r2SCAN meta-GGA gives an In atom (bonded to 4 O; 2.54 Å from the defect) at interstitial H (charge -1; as a hydroxyl; nearest metals Zn at 2.1 Å, In at 2.5 Å, In at 2.5 Å, In at 2.6 Å and In at 3.2 Å) in amorphous In-Zn oxide (In:Zn = 5:1) (remark: such values missed their lab check, which had only other elements; a learned potential made the glass; it may ionize in a larger cell; metals trap two of the electrons, and in HSE06 such forms are almost never as stable as charge +1) a C_Q (e²qQ/h) of ¹¹⁵In of -343 MHz and an asymmetry parameter of the nuclear quadrupole interaction of 0.57.
HSE06 on r2SCAN geometries gives an In atom (bonded to 6 O; 2.50 Å from the defect) at interstitial H (charge -1; as a hydroxyl; nearest metals Ga at 2.5 Å, In at 2.5 Å, Ga at 2.5 Å, Ga at 2.8 Å and In at 2.9 Å) in a-InGaO (In:Ga = 1:5) (remark: such values missed their lab check, which had only other elements; a learned potential made the glass; metals trap two of the electrons, and in HSE06 such forms are almost never as stable as charge +1) a C_Q (e²qQ/h) of ¹¹⁵In of -428 MHz.
r2SCAN meta-GGA predicts that an In atom (bonded to 5 O at 2.05 to 2.19 Å) in a-InZnO (In:Zn = 1:2) (non-defective cell, melt-quench realization 2) (remark: such values missed their lab check, which had only other elements; a learned potential made the glass) has a C_Q (e²qQ/h) of ¹¹⁵In of -71 MHz and an asymmetry parameter of the nuclear quadrupole interaction of 0.08.
r2SCAN meta-GGA gives an In atom (bonded to 5 O; 2.68 Å from the defect) at an O vacancy holding one H (charge -1; as H on metal; the missing O was bonded to 1 In, 1 Ga and 1 Zn; nearest metals Zn at 1.5 Å, Ga at 1.9 Å, In at 2.2 Å, Zn at 2.7 Å and In at 3.1 Å) in amorphous InGaZnO4 of low density (5.24 g/cm³) (remark: such values missed their lab check, which had only other elements; a learned potential made the glass; metals trap two of the electrons, and in HSE06 such forms are almost never as stable as charge +1; the sign means little, as η is near 1) a C_Q (e²qQ/h) of ¹¹⁵In of 183 MHz and an asymmetry parameter of the nuclear quadrupole interaction of 0.92.